Computed values

* Mg2AsN3 [Cmc21], sheared by +1.12% between the [100] and [001] axes: GGA-PBEsol strong-absorption onset (α = 10 μm⁻¹) 3.952 eV, 589 nm reflectivity 16.68 %, refractive index at 589 nm 2.381, optical constant k at λ = 589 nm 0.000, refractive index at 193 nm 2.194, optical constant k at λ = 193 nm 1.351
* SnPtS3Se [Pm]: PBE0 strong-absorption onset (α = 10 μm⁻¹) 2.821 eV, 589 nm reflectivity 28.58 %, refractive index at 589 nm 3.297, optical constant k at λ = 589 nm 0.000, refractive index at 193 nm 2.310, optical constant k at λ = 193 nm 1.756
* SrO (strontium monoxide) [P63/mmc]: r²SCAN strong-absorption onset (α = 10 μm⁻¹) 4.261 eV, 589 nm reflectivity 10.77 %, refractive index at 589 nm 1.977, optical constant k at λ = 589 nm 0.000, refractive index at 193 nm 1.784, optical constant k at λ = 193 nm 0.936; vs experiment: SrO (Fm-3m): refractive index = 1.867 (at 600 nm)
* c-boron nitride, sheared by +1.2% between the [110] and [001] axes: HSE strong-absorption onset (α = 10 μm⁻¹) 10.57 eV, 589 nm reflectivity 11.53 %, refractive index at 589 nm 2.028, optical constant k at λ = 589 nm 0.000, refractive index at 193 nm 2.192, optical constant k at λ = 193 nm 0.000; vs experiment: unstrained BN (cubic, F-43m): refractive index = 2.12
* B-type yttrium sesquioxide, under 20 GPa: HSE strong-absorption onset (α = 10 μm⁻¹) 6.746 eV, 589 nm reflectivity 10.87 %, refractive index at 589 nm 1.984, optical constant k at λ = 589 nm 0.000, refractive index at 193 nm 2.449, optical constant k at λ = 193 nm 0.043; vs experiment: Y2O3 (B-type, C2/m) at ambient pressure: refractive index = 1.97 (at 589 nm, only one index listed)
* C6H4N2O4 [P21/c]: r2SCAN+D3(BJ) strong-absorption onset (α = 10 μm⁻¹) 2.834 eV, 589 nm reflectivity 13.10 %, refractive index at 589 nm 2.134, optical constant k at λ = 589 nm 0.000, refractive index at 193 nm 1.621, optical constant k at λ = 193 nm 0.928
* RaPtCl6 [R-3m], +0.75% biaxial strain parallel to (0001): r²SCAN strong-absorption onset (α = 10 μm⁻¹) 2.628 eV, 589 nm reflectivity 18.18 %, refractive index at 589 nm 2.485, optical constant k at λ = 589 nm 0.050, refractive index at 193 nm 1.374, optical constant k at λ = 193 nm 0.167
* CdHfF6 [P4/mmm]: r²SCAN strong-absorption onset (α = 10 μm⁻¹) 6.417 eV, refractive index at 193 nm 1.631, optical constant k at λ = 193 nm 0.152
* Cu2InAlSSe3 [P1]: TASK strong-absorption onset (α = 10 μm⁻¹) 2.330 eV, 589 nm reflectivity 23.44 %, refractive index at 589 nm 2.864, optical constant k at λ = 589 nm 0.184, refractive index at 193 nm 2.152, optical constant k at λ = 193 nm 1.157
* Ba2AsTaO6 [Fm-3m]: HSE strong-absorption onset (α = 10 μm⁻¹) 3.798 eV, 589 nm reflectivity 16.75 %, refractive index at 589 nm 2.385, optical constant k at λ = 589 nm 0.000, refractive index at 193 nm 2.767, optical constant k at λ = 193 nm 1.609
* Bi6O8Te [R-3]: r²SCAN strong-absorption onset (α = 10 μm⁻¹) 2.544 eV, 589 nm reflectivity 24.86 %, refractive index at 589 nm 2.989, optical constant k at λ = 589 nm 0.001, refractive index at 193 nm 1.649, optical constant k at λ = 193 nm 1.354
* orthorhombic caesium lead bromide, ε_[010] = -0.8%, uniaxial: MGGAC strong-absorption onset (α = 10 μm⁻¹) 4.587 eV, 589 nm reflectivity 10.62 %, refractive index at 589 nm 1.967, optical constant k at λ = 589 nm 0.000, refractive index at 193 nm 1.839, optical constant k at λ = 193 nm 1.336